Simulation summary

We ran r²SCAN+U on cubic Ni2TiO4 (nickel orthotitanate) (space group Fd-3m) and found that its density is 5.23 g/cm³ and its energy above competing phases is 3 meV/atom.

We ran rev-vdW-DF2 on tetragonal NiGaSe2 (space group I-42d) and found that its density is 5.53 g/cm³, its energy above competing phases is 100 meV/atom and its states at Fermi level is 0.66 per eV per atom.

We ran r2SCAN meta-GGA on tetragonal W3Be4B4 (space group I4/mmm) and found that its volume is 8.9 Å³/atom.

When tetragonal Fe6H (space group P4/mmm) is calculated with r2SCAN meta-GGA, the volume is 10.4 Å³/atom.

When CaO (burnt lime) is calculated with the RPA on formation and cohesion (on r²SCAN's orbitals), the formation energy by the RPA is -3.24 eV per atom and the cohesive energy by the RPA is 5.24 eV per atom. Experimentally, it has a formation enthalpy of -635.5 kJ/mol (298.15 K) and a cohesive energy of 5.5 eV per atom (cubic, atomization enthalpy at 298 K, thermochemical cycle).

When CsCl-type RhGa is calculated with r²SCAN+rVV10, the density is 10.69 g/cm³, the cohesive energy is 5.17 eV/atom and the states at Fermi level is 0.293 per eV per atom.

When an orthorhombic CsBiMn4Te3(001) slab (space group Amm2) is calculated with r2SCAN meta-GGA (remark: may be polar), the surface energy is 0.33 J/m2.

When orthorhombic Gd2TiO5 is calculated with r2SCAN meta-GGA (remark: not an altermagnet), the spin polarisation of a current along its best direction is 0.00 %, the largest altermagnetic splitting is 0.00 eV and the mean altermagnetic splitting is 0.000 eV.